First-principles data

With PBEsol on rescaled r2SCAN geometries, we obtain for a free-standing 0.87 nm diameter [0001] nanowire of WC (P6̄m2) (wire stoichiometry W₈C₈, 16 atoms in the 1D unit cell) (remark: this method missed its lab check on elements' work functions) a Φ of 4.97 eV.